Crystal & System & Theory & Remark & Lowest principal value of the elastic dipole (positive if it expands the crystal) (charge -2, Fermi level at the valence band top) [eV] & Middle principal value of the elastic dipole (positive if it expands the crystal) (charge -2, Fermi level at the valence band top) [eV] & Highest principal value of the elastic dipole (positive if it expands the crystal) (charge -2, Fermi level at the valence band top) [eV] \\
\hline
4H-SiC & interstitial oxygen paired with beryllium substituting for silicon, ground-state configuration in each charge state & DD-r2SCAN & not checked against measurements & 0.8 & 5.8 & 27.9 \\